{"compound": "S2Se2Te3Y4", "space_group": "C2", "method": "r²SCAN", "remark": "doubtful: the cell and its end members may not have kept one structure", "energy of mixing from Y4Te3S4 and Y4Te3Se4 in the C2/m structure [meV/atom]": 12.39}